First-principles data

Ir adatom on free-standing 1L 1H-WSe2 with one top-face Se atom exchanged for O, at the highest point of the minimum-energy path through the sheet / r2SCAN+rVV10 (remark: the saddle is unconfirmed) / sheet deformation energy 5.78 eV